CaO2 [Pa-3] (gap: G0W0) was studied in the Bethe-Salpeter equation (on r2SCAN's bands), where its S$_1$ exciton binding energy (BSE) equals 2.628 eV, its energy offset ΔE of the lowest optically bright exciton from the lowest singlet state equals 39 meV, its splitting between the lowest singlet and the first non-dark singlet equals 0.000 meV, its first bright exciton's total oscillator strength equals 0.19 per nm³, its oscillator strength of the first bright exciton along its strongest polarization direction equals 0.2 per nm³ and its ΔE$_{ST}$ equals 1054.4 meV.